ordered Ta0.5Nb0.5WO4 (010) surface (Cmm2), 7.0 Å film | DFT (PBE) | density of states within about 0.2 eV of the Fermi level 0.488 states/eV per atom
Ti (P6/mmm), (0001) surface, 4.7 Å film | DFT (PBE) | density of states within about 0.2 eV of the Fermi level 1.748 states/eV per atom
PdNiGe (100) surface (Pmn2_1), 5.8 Å film | DFT (PBEsol) | density of states within about 0.2 eV of the Fermi level 0.625 states/eV per atom
PtCuSn2 (10-10) surface (P-3m1), 3.5 Å film | DFT-LDA (remark: doubtful: the k-mesh, or the interpolation on it, may be too coarse) | density of states within about 0.2 eV of the Fermi level 0.421 states/eV per atom
MoP (P-6m2), (11-20) surface, 9.6 Å film | r2SCAN+rVV10 | density of states within about 0.2 eV of the Fermi level 0.834 states/eV per atom
YbBiSb (Amm2) | r2SCAN meta-GGA (remark: doubtful) | density of states within about 0.2 eV of the Fermi level 0.638 states/eV per atom
Zr2CN (P4/nmm) | DFT-LDA | density of states within about 0.2 eV of the Fermi level 0.221 states/eV per atom
tantalum mononitride, film, in (11-20) orientation,, about 7 Å thick, with W for the outermost Ta | DFT (PBEsol) | density of states within about 0.2 eV of the Fermi level 0.512 states/eV per atom
Al2Cu (Immm) | r2SCAN+D3(BJ) | density of states within about 0.2 eV of the Fermi level 0.324 states/eV per atom | mean Fermi velocity 11.24 10⁵ m/s
niobium mononitride, film, in (10-10) orientation,, about 8 Å thick | DFT (PBE) | density of states within about 0.2 eV of the Fermi level 0.469 states/eV per atom
LiCd (001) surface (Fd-3m), 11.3 Å film | PBE+D3(BJ) | density of states within about 0.2 eV of the Fermi level 0.323 states/eV per atom
hexagonal close-packed ruthenium metal | PBE+D2 | density of states within about 0.2 eV of the Fermi level 0.839 states/eV per atom